r²SCAN gives a chromium-for-aluminum substitution (Cr_{Al}) in Al₂Cu (No. 140) (remark: not checked against measurements) a formation energy above that of the most favorable Cr site, at the Cu-rich extreme where the formation energy of a native defect falls to zero of 0.00 eV, a formation energy above that of the most favorable Cr site, at the Al-rich extreme where the formation energy of a native defect falls to zero of 0.34 eV and a formation energy relative to the most stable Cr site, at the midpoint of the chemical potential range of 0.00 eV.
r²SCAN predicts that interstitial Cr in CoSi2 (Fm-3m) (remark: not checked against measurements) has a formation energy above that of the most favorable Cr site, at the Co-rich extreme where the formation energy of a native defect falls to zero of 0.00 eV, a formation energy above that of the most favorable Cr site, at the Si-rich extreme where the formation energy of a native defect falls to zero of 0.00 eV and a formation energy relative to the most stable Cr site, at the midpoint of the chemical potential range of 0.00 eV.